First-principles data

Formula & Space group & System & Functional & Remark & Result \\
\hline
TiN(001)/a-HfO2/TiN(001) stack & - & Ti atom (bonded to 1 O at 2.01 Å and 5 N at 2.05 to 2.14 Å; bonded to the added O; in the electrode's outer plane) at interstitial O (1.9 Å into the amorphous HfO2 from the electrode's outer plane) in a stack & LAK ΔSCF on r²SCAN geometries & atoms' shifts narrowly missed their lab check; one small model of the interface; the stack has a lower, rebuilt form; includes a wider rearrangement of the stack; atoms move off their sites & core-level Ti 2p binding-energy shift (relative to the same atom without the defect) 0.14 eV \\
monoclinic ZrO2 & P21/c & Si on Zr's site next to Ti on Zr's site, charge 0, atom: Ti with 7 O at 1.87 to 2.38 Å and 1 Si at 2.87 Å, part of the defect & r²SCAN ΔSCF & such values missed their lab check, which had only other elements & core-level Ti 2p binding-energy shift (relative to Ti on Zr's site at charge 0) 0.03 eV; initial-state part of the Ti 2p shift (relative to Ti on Zr's site at charge 0) 0.00 eV; final-state (screening) part of the Ti 2p shift (relative to Ti on Zr's site at charge 0) 0.03 eV \\